Simulation summary

gaseous AlH(CF3), name: hydrido(trifluoromethyl)aluminium / ωB97X-D3(BJ) / zero-point energy: 0.515 eV / lowest harmonic wavenumber: 84 cm-1 / highest harmonic wavenumber: 1890 cm-1
gaseous TiMeCl2, name: dichloro(methyl)titanium / ωB97X-D3(BJ) / zero-point energy: 0.990 eV / highest harmonic wavenumber: 3143 cm-1
gaseous Zr(NEtMe)4⁺, doublet, cation of: tetrakis(ethylmethylamido)zirconium (TEMAZ) / ωB97X-D3(BJ) / zero-point energy: 12.078 eV
gaseous ZrCl3(OEt)⁻, doublet, anion of: trichloro(ethoxo)zirconium / ωB97X-D3(BJ) / zero-point energy: 1.988 eV
gaseous AlHI2, name: hydridodiiodoaluminium / ωB97X-D3(BJ) / zero-point energy: 0.242 eV
gaseous SiCl4(PMe3), name: tetrachloro(trimethylphosphine)silicon / ωB97X-D3(BJ) / zero-point energy: 3.357 eV
gaseous WPhCl5, name: pentachloro(phenyl)tungsten / ωB97X-D3(BJ) / zero-point energy: 2.673 eV
gaseous SiCl2(NiPr2)⁻, singlet, anion of: dichloro(diisopropylamido)silicon / ωB97X-D3(BJ) / zero-point energy: 5.408 eV
gaseous GaMe(OAc)⁻, singlet, anion of: (acetato)(methyl)gallium / ωB97X-D3(BJ) / zero-point energy: 2.309 eV
gaseous HOBr, name: hypobromous acid / ωB97X-D3(BJ) / zero-point energy: 0.355 eV
gaseous PtO2⁺, doublet, cation of: platinum dioxide / ωB97X-D3(BJ) / zero-point energy: 0.106 eV
gaseous BrF⁺, doublet, cation of: bromine monofluoride / ωB97X-D3(BJ) / zero-point energy: 0.052 eV / harmonic wavenumber: 833 cm-1
gaseous CHClI2, name: chlorodiiodomethane / ωB97X-D3(BJ) / zero-point energy: 0.502 eV / lowest harmonic wavenumber: 119 cm-1 / highest harmonic wavenumber: 3213 cm-1
gaseous SnF(NH2)⁺, doublet, cation of: amidofluorotin / ωB97X-D3(BJ) / zero-point energy: 0.675 eV / lowest harmonic wavenumber: 168 cm-1 / highest harmonic wavenumber: 3532 cm-1
gaseous In(NH2)2, name: diamidoindium / ωB97X-D3(BJ) / zero-point energy: 1.337 eV / lowest harmonic wavenumber: 126 cm-1 / highest harmonic wavenumber: 3643 cm-1
gaseous SiMe2F2⁺, doublet, cation of: difluorodimethylsilane / ωB97X-D3(BJ) / zero-point energy: 2.106 eV